Calculated properties

HSE06+D3 predicts that ZnInPS in R3m, No. 160 has a ΔH<sub>f</sub> of -0.56 eV/atom.